SiP2O7 in P21/c, neutral O interstitial, 40-atom cell, from the pure elements | PBEsol+D3(BJ) (remark: doubtful: it includes the strain energy of another functional's geometry) | formation energy 2.65 eV